Ga4SrBaO8 [F-43m] by PBEsol (remark: doubtful: the cell and its end members may not have kept one structure) => energy of mixing from SrGa2O4 and BaGa2O4 in the Fd-3m structure 5.561 meV/atom